DFT results

formula & space group & functional & remark & bulk over shear modulus & longitudinal sound speed [km/s] & transverse sound speed [km/s] & mean sound speed [km/s] & Debye temperature [K] & minimum lattice thermal conductivity [W/(m K)] \\
\hline
Yb$_{2}$CdGe$_{2}$ & P4/mbm, #127 & r2SCAN & metallic, and in good metals electrons carry most of the heat & 1.58 & 3.59 & 2.10 & 2.33 & 246 & 0.54 \\
Sc2Ru5SiB2 & P4/mbm & r2SCAN & metallic, and in good metals electrons carry most of the heat & 2.11 & 6.84 & 3.68 & 4.11 & 524 & 1.4 \\
MgGa$_{4}$O$_{7}$ & C2/c, #15 & r2SCAN & - & 2.69 & 6.36 & 3.17 & 3.56 & 459 & 1.3 \\
VFe$_{2}$Pd$_{6}$ & Fmmm, #69 & r2SCAN & metallic, and in good metals electrons carry most of the heat & 2.82 & 4.93 & 2.42 & 2.72 & 334 & 0.92 \\
Cu$_{4}$Au$_{3}$Al & Immm, #71 & r2SCAN & metallic, and in good metals electrons carry most of the heat & 3.57 & 4.09 & 1.85 & 2.08 & 257 & 0.74 \\
C16H8O10Sc2 & I4122 & r2SCAN+rVV10 & - & 3.84 & 7.09 & 3.12 & 3.52 & 383 & 0.99 \\
ScAg$_{7}$ & Fm$\bar{3}$m, #225 & r2SCAN & metallic, and in good metals electrons carry most of the heat & 2.79 & 3.94 & 1.94 & 2.18 & 248 & 0.64 \\
Sc$_{4}$GeAs$_{3}$ & Pm$\bar{3}$m, #221 & r2SCAN & metallic, and in good metals electrons carry most of the heat & 1.83 & 5.66 & 3.18 & 3.54 & 384 & 0.89 \\